Q: What does r2SCAN+rVV10 give for TlGeAs (P-3m1, No. 164)?
A: The net moment is 0.00 μB/atom.

Task: estimate the r²SCAN result for yttrium aluminum garnet (Y3Al5O12).
Answer: net moment 0.00 μB/atom

Q: What does r²SCAN give for Hf3S4 (R3m, No. 160) (remark: the magnetic order is undecided)?
A: The net moment is 0.00 μB/atom.

Task: estimate the HSE result for BeGeN2 (I-42d, No. 122).
Answer: net moment 0.00 μB/atom